Computed values

| Compound | Case | Functional | Remark | Result |
|---|---|---|---|---|
| amorphous ternary oxide containing indium and gallium in a mole ratio of 1 to 5 | Ga atom (bonded to 4 O; 1.62 Å from the defect) at an O vacancy with one H 3.2 Å away (charge -1; as H on metal; the missing O was bonded to 3 Ga; the metals nearest to the vacant site are Ga at 1.6 Å, In at 1.8 Å, Ga at 2.1 Å, Ga at 3.1 Å and Ga at 3.4 Å) | LAK on r²SCAN geometries | such values missed their lab check; a learned potential made the glass; metals trap two of the electrons, and in HSE06 such forms are almost never as stable as charge +1 | ⁷¹Ga QCC (C_Q) -21.5 MHz |
| a-In–Ga–Zn–O with cation ratio In:Ga:Zn = 1:3:6 | Ga atom (bonded to 4 O; 2.85 Å from the defect) at an O vacancy holding one H (charge +1; as H on metal; the missing O was bonded to 1 Ga and 2 Zn; nearest metals Zn at 1.8 Å, Ga at 1.8 Å, Ga at 2.8 Å, Zn at 2.9 Å and Zn at 3.4 Å) | LAK on r²SCAN geometries | such values missed their lab check; a learned potential made the glass | ⁷¹Ga QCC (C_Q) 12.6 MHz |
| amorphous In-Ga-Zn oxide (In:Ga:Zn = 1:4:1) | Ga atom (bonded to 5 O; 3.34 Å from the defect) at an O vacancy (charge 0; the missing O was bonded to 1 In and 2 Ga; nearest metals Ga at 1.8 Å, In at 1.8 Å, Ga at 2.6 Å, Ga at 3.3 Å and Ga at 3.3 Å) | HSE06 on r²SCAN geometries | such values missed their lab check; a learned potential made the glass | ⁷¹Ga QCC (C_Q) 4.3 MHz |
| Ga₂O₃ in the amorphous state | Ga atom (bonded to 4 O; 3.38 Å from the defect) at an O vacancy holding one H (charge +1; as H on metal; the missing O was bonded to 3 Ga; nearest metals Ga at 1.7 Å, Ga at 2.1 Å, Ga at 2.3 Å, Ga at 3.3 Å and Ga at 3.3 Å) | LAK on r²SCAN geometries | such values missed their lab check; a learned potential made the glass | ⁷¹Ga QCC (C_Q) -12.0 MHz |
| amorphous In-Ga oxide (In:Ga = 2:1) | Ga atom (bonded to 4 O; 3.43 Å from the defect) at interstitial H (charge +1; as a hydroxyl; nearest metals Ga at 2.4 Å, Ga at 2.4 Å, Ga at 2.4 Å, In at 2.8 Å and In at 2.9 Å) | LAK on r²SCAN geometries | such values missed their lab check; a learned potential made the glass | ⁷¹Ga QCC (C_Q) 14.6 MHz |
| amorphous ternary oxide containing indium and gallium in a mole ratio of 3 to 1 | Ga atom (bonded to 4 O; to 6 O without the defect; 2.49 Å from the defect) at an O vacancy holding one H (charge +1; as H on metal; the missing O was bonded to 3 In and 1 Ga; nearest metals In at 2.0 Å, In at 2.4 Å, Ga at 2.5 Å, In at 2.6 Å and In at 2.8 Å) | DFT (r2SCAN) | such values missed their lab check; a learned potential made the glass; includes a lasting rearrangement of the glass | ⁷¹Ga QCC (C_Q) 27.6 MHz; ηQ 0.26 |
| a-In–Ga–Zn–O with cation ratio In:Ga:Zn = 2:3:1 | Ga atom (bonded to 4 O; 3.16 Å from the defect) at interstitial H (charge +1; as a hydroxyl; nearest metals Ga at 2.5 Å, In at 2.6 Å, Ga at 2.7 Å, In at 2.9 Å and Ga at 2.9 Å) | DFT (r2SCAN) | such values missed their lab check; a learned potential made the glass | ⁷¹Ga QCC (C_Q) 20.0 MHz; ηQ 0.50 |
| amorphous ternary oxide containing indium and gallium in a mole ratio of 1 to 2 | Ga atom (bonded to 5 O; to 4 O without the defect; 3.91 Å from the defect) at interstitial H (charge -1; as H on metal; nearest metals Ga at 1.7 Å, In at 1.9 Å, Ga at 3.0 Å, Ga at 3.3 Å and In at 3.3 Å) | HSE06 on r²SCAN geometries | such values missed their lab check; a learned potential made the glass; usually not the lowest form at this charge | ⁷¹Ga QCC (C_Q) -22.3 MHz |
| amorphous In-Ga-Zn oxide (In:Ga:Zn = 3:2:1) | Ga atom (neighbours O at 1.84, 1.84 and 1.95 Å; H at 1.60 Å; nearest metal Zn at 2.83 Å; 1.6 Å from the defect) at an O vacancy holding one H (charge +1; as H on metal; the missing O was bonded to 1 In, 1 Ga and 2 Zn; nearest metals Ga at 1.9 Å, Zn at 2.3 Å, In at 2.5 Å, Zn at 2.6 Å and Ga at 3.2 Å) | LAK on r²SCAN geometries | such values missed their lab check; a learned potential made the glass; includes a lasting rearrangement of the glass | ⁷¹Ga QCC (C_Q) -20.7 MHz; ηQ 0.84 |
| amorphous Ga-Zn oxide (Ga:Zn = 2:1) | Ga atom (bonded to 5 O; 3.81 Å from the defect) at an O vacancy holding one H (charge +1; as H on metal; the missing O was bonded to 2 Ga and 1 Zn; nearest metals Ga at 1.6 Å, Zn at 1.9 Å, Ga at 2.1 Å, Zn at 3.4 Å and Zn at 3.7 Å) | LAK on r²SCAN geometries | such values missed their lab check; a learned potential made the glass | ⁷¹Ga QCC (C_Q) 16.9 MHz |
| amorphous ternary oxide containing indium and gallium in a mole ratio of 1 to 1 | Ga atom (bonded to 3 O and 1 H; to 4 O without the defect; 1.75 Å from the defect) at an O vacancy holding two H (charge +2; as one H on metal and a hydroxyl; the missing O was bonded to 3 Ga; nearest metals Ga at 1.9 Å, Ga at 2.0 Å, Ga at 2.4 Å, In at 3.3 Å and Ga at 3.3 Å) | LAK on r²SCAN geometries | such values missed their lab check; a learned potential made the glass | ⁷¹Ga QCC (C_Q) 26.9 MHz |
| amorphous ternary oxide containing gallium and zinc in a mole ratio of 5 to 1 | Ga atom (with a share of the trapped electrons; neighbours O at 1.90, 1.90 and 1.96 Å; nearest metal Ga at 2.64 Å; 1.52 Å from the defect) at an O vacancy (charge 0; the missing O was bonded to 3 Ga; nearest metals Ga at 1.5 Å, Ga at 1.8 Å, Ga at 2.4 Å, Zn at 3.2 Å and Ga at 3.5 Å) | HSE06 on r²SCAN geometries | such values missed their lab check; a learned potential made the glass | ⁷¹Ga QCC (C_Q) -24.7 MHz; ηQ 0.43 |
| a-In–Ga–Zn–O with cation ratio In:Ga:Zn = 4:1:1 | Ga atom (bonded to 5 O; 2.54 Å from the defect) at interstitial H (charge +1; as a hydroxyl; nearest metals Zn at 2.3 Å, Ga at 2.5 Å, In at 2.6 Å, In at 3.4 Å and In at 3.4 Å) | DFT (r2SCAN) | such values missed their lab check; a learned potential made the glass; includes a lasting rearrangement of the glass | ⁷¹Ga QCC (C_Q) 12.7 MHz; ηQ 0.54 |
| amorphous In-Ga-Zn oxide (In:Ga:Zn = 1:2:1) | Ga atom (bonded to 5 O at 1.85 to 2.30 Å), defect-free, quenched sample 8 | LAK on r²SCAN geometries | such values missed their lab check; a learned potential made the glass | ⁷¹Ga QCC (C_Q) 21.7 MHz |
| amorphous ternary oxide containing gallium and zinc in a mole ratio of 1 to 1 | Ga atom (bonded to 4 O; 3.58 Å from the defect) at an O vacancy holding one H (charge +1; as H on metal; the missing O was bonded to 2 Ga and 1 Zn; nearest metals Zn at 1.9 Å, Ga at 2.0 Å, Ga at 3.1 Å, Zn at 3.3 Å and Zn at 3.5 Å) | DFT (r2SCAN) | such values missed their lab check; a learned potential made the glass | ⁷¹Ga QCC (C_Q) 18.8 MHz; ηQ 0.66 |
| amorphous In-Ga-Zn oxide (In:Ga:Zn = 5:1:3) | Ga atom (bonded to 4 O; 3.26 Å from the defect) at an O vacancy (charge 0; the missing O was bonded to 2 In, 1 Ga and 1 Zn; nearest metals In at 1.7 Å, In at 1.9 Å, Zn at 2.6 Å, Ga at 3.2 Å and Ga at 3.3 Å) | LAK on r²SCAN geometries | such values missed their lab check; a learned potential made the glass | ⁷¹Ga QCC (C_Q) 20.9 MHz |
| amorphous In-Ga-Zn oxide (In:Ga:Zn = 10:1:1) | Ga atom (bonded to 4 O; 2.77 Å from the defect) at an O vacancy holding one H (charge +1; as H on metal; the missing O was bonded to 2 Ga and 1 Zn; nearest metals Ga at 1.8 Å, Zn at 1.9 Å, Ga at 2.8 Å, Ga at 3.2 Å and In at 3.5 Å) | DFT (r2SCAN) | such values missed their lab check; a learned potential made the glass; the sign means little, as η is near 1 | ⁷¹Ga QCC (C_Q) 17.6 MHz; ηQ 0.91 |
| amorphous In-Ga-Zn oxide (In:Ga:Zn = 2:1:1) | Ga atom (with a share of the trapped electrons; neighbours O at 1.84, 1.96 and 2.04 Å; nearest metal In at 2.66 Å; 1.62 Å from the defect) at an O vacancy with one H 3.4 Å away (charge -1; as H on metal; the missing O was bonded to 3 In and 1 Zn; the metals nearest to the vacant site are Ga at 1.6 Å, In at 1.7 Å, In at 2.4 Å, Zn at 3.0 Å and In at 3.6 Å) | LAK on r²SCAN geometries | such values missed their lab check; a learned potential made the glass; metals trap two of the electrons, and in HSE06 such forms are almost never as stable as charge +1 | ⁷¹Ga QCC (C_Q) -26.9 MHz; ηQ 0.74 |